## Pd4Ag2Cu3 [C2/m], neutral H interstitial, 36-atom cell
DFT (r2SCAN) results
greatest distance moved by any host atom: 0.096 Å

## 1T-PtSe2 [P-3m1], neutral Pt interstitial, 27-atom cell
r2SCAN+D3(BJ) results
greatest distance moved by any host atom: 0.190 Å

## tetragonal SrMoNiP2 [I-4m2], neutral interstitial C, 25-atom cell
DFT (r2SCAN) results
greatest distance moved by any host atom: 0.045 Å

## rhombohedral La2AsTe [R-3m], neutral interstitial H, 28-atom cell
DFT (r2SCAN) results
greatest distance moved by any host atom: 0.154 Å

## trigonal YScCu [P31m], neutral vacant Sc site, 27-atom cell
DFT (r2SCAN) results
greatest distance moved by any host atom: 0.175 Å

## NaAcTe2 [R-3m], neutral Li interstitial, 28-atom cell
DFT (r2SCAN) results
greatest distance moved by any host atom: 0.321 Å

## Sn7Ge3Si4 [P1], neutral Ge vacancy (site 1 of 3), 42-atom cell
DFT (PBEsol) results
greatest distance moved by any host atom: 1.919 Å

## orthorhombic YAgS2 [Pnma], neutral Y interstitial, 32-atom cell
DFT (PBEsol) results
greatest distance moved by any host atom: 1.964 Å

## orthorhombic SnSi4C [Imm2], neutral vacant Sn site, 30-atom cell
DFT (r2SCAN) results
greatest distance moved by any host atom: 0.590 Å

## tetragonal LaMn2Al2C [P4/mmm], neutral Al-on-Mn antisite defect, 24-atom cell
DFT (r2SCAN) results
greatest distance moved by any host atom: 0.143 Å

## rhombohedral Mg4Pt2Ag [R-3m], neutral interstitial H, 28-atom cell
DFT (r2SCAN) results
greatest distance moved by any host atom: 0.082 Å

## cubic La6Ga2NO [Fm-3m], neutral La interstitial, 30-atom cell
DFT (r2SCAN) results
greatest distance moved by any host atom: 1.171 Å